Simulation summary

RPBE run on the coincidence interface of C54 TiSi2(001) with Ti-terminated TiN(111), matched at 7:19 surface cells, rotated by 4.2°, TiN strained by -3.1% and -3.6%, with a the shortest axis and c the longest (remark: not checked against measurements; an idealized interface; the partner is strained, as a thick film wouldn't be; the interface was relaxed in a higher electronic state; its electronic or magnetic state is unsure) finished: W_cl inside TiSi2 (interfacial TiSi2 layer stays attached) = 2.55 J m-2